| Compound | Space group | Theory | V_zz at the La nucleus [×10²¹ V/m²] | Electric field gradient asymmetry η at the lanthanum nucleus | Absolute value of the nuclear quadrupole coupling constant of lanthanum [MHz] | Highest zero-field quadrupole resonance frequency of the La nuclei [MHz] |
|---|---|---|---|---|---|---|
| Sr4LaMg5 | P4/mmm | r²SCAN | 3.81 | 0.00 | 19.0 | 4.06 |